Calculated properties

Within DFT (r2SCAN), CdZn3S3Se [Cm] is found to have a calculated minimum direct band gap of 1.974 eV.
Within SCAN, PbHfSe3 [Amm2] is found to have a calculated minimum direct band gap of 1.515 eV.
Within DFT (r2SCAN), MgTiP2O8 [C2/m] is found to have a calculated minimum direct band gap of 2.377 eV.
CH4N2Se [Pmc2_1] (on the lattice of CH4N2S) was studied in HSE06+D3 (remark: doubtful: a control may not isolate what it is meant to, or may not be quite as described), where its calculated minimum direct band gap equals 4.029 eV and its harmonic average of the effective mass of holes over crystal directions equals 0.942 m₀.